Compound, System, Theory, Remark, Integrated spin magnetization in the atom's Voronoi volume [electrons], Spin-up minus spin-down s occupation in the atom's PAW sphere [electrons], p-orbital spin population in the atom's PAW sphere [electrons], d contribution to the site's PAW-sphere spin magnetisation [electrons]
diamond cubic Si, "C in an interstitial position neighboring Sn at a substitutional site, charge -1, spin 1/2, about Cs symmetry, nucleus: Si with 1 C at 1.76 Å and 2 Si at 2.29 Å, with the most spin", HSE06, probably depends on the cell's size, 0.331, 0.018, 0.109, 0.002